First-principles data

* antipolar Pbca phase of Hf0.5Zr0.5O2 with 3.12% cation-site Y and 1.56% anion-site H substitution, fully relaxed, single Zr16Hf15YO63H SQS: r²SCAN+rVV10 Q_Bader(Y), mean 2.22 e, Q_Bader(Hf), mean 2.73 e, Q_Bader(Zr), mean 2.69 e, Q_Bader(O), mean -1.36 e, Q_Bader(H), mean -0.66 e
* Hf0.5Zr0.5O2 (polar orthorhombic, No. 29) doped with Y and Ta on 6.25% and 6.25% of the cation sites respectively, epitaxially strained to the (001) plane of the polar phase at +2% biaxial strain, in its own lowest-energy orientation, single Hf14Zr14Y2Ta2O64 SQS: r²SCAN+rVV10 Q_Bader(Y), mean 2.25 e, Q_Bader(Hf), mean 2.73 e, Q_Bader(Zr), mean 2.69 e, Q_Bader(Ta), mean 3.03 e, Q_Bader(O), mean -1.35 e